Computed values

| Crystal | System | Method | Remark | Result |
|---|---|---|---|---|
| (100) crystal plane of beta-phase ZrF$_{4}$, as a surface | ligand transfer F* + AlCl3 → Cl* + AlFCl2, which hands Cl to a top Zr atom (originally bonded to 6 F), 1.54 nm² slab cell | RPBE//r²SCAN+rVV10 | not checked against measurements | ΔE$_{ads}$ before reaction (negative if bound) 0.05 eV; reaction energy at infinite separation of both reactants and products 0.17 eV; reaction energy to the adsorbed products, referenced to the separated reactants, excluding desorption 0.04 eV; E$_{des}$ of the gaseous product 0.13 eV |
| zinc oxide | substitutional Ir on the Zn site | r²SCAN | the spin is unsure | number of unpaired electrons (q = +3) 0.0; number of unpaired electrons (q = +2) 1; number of unpaired electrons (q = +1) 2; number of unpaired electrons (q = 0) 3; Ir local moment for q = +2 (PAW sphere) 0.61 μB; Ir local moment for q = +1 (PAW sphere) 1.32 μB |
| bare, unpassivated (110) NiAl | Cl atom (bonded to Al and Ni of the surface) of reacted WCl6 (split into Cl4W (on Al and Ni) and 2 × Cl (on Al and Ni)), surface coverage 1.08 nm⁻² | RPBE ΔSCF on r²SCAN+rVV10 geometries | not checked against measurements; other products may be lower | Cl 2p3/2 XPS chemical shift referenced to Cl bonded to W in the free WCl$_{6}$ molecule after addition of the adsorbate-free surface's work function -2.33 eV |
| a-SiC:H with 42 at.% H (modeled as Si$_{40}$C$_{44}$H$_{60}$) | reaction Si-C + H2 → Si-H + H-C of one molecule with one Si-C bond, at one 1.89 Å bond picked as typical, with the attacked Si bonded to 4 C, and the leaving C to 2 H and 2 Si at angles of 105°, 107° and 115° to the bond, in the product | r²SCAN+rVV10 | the glass is a bond-switching model | leaving-group distance d(Si–C_lg) at the attacked Si 3.36 Å; Si–H distance (attacked atom to the molecule's attacking atom) 1.49 Å; distance between the molecule's attacking and transferred hydrogen atoms 4.26 Å; distance between the leaving C and the transferred H 1.09 Å |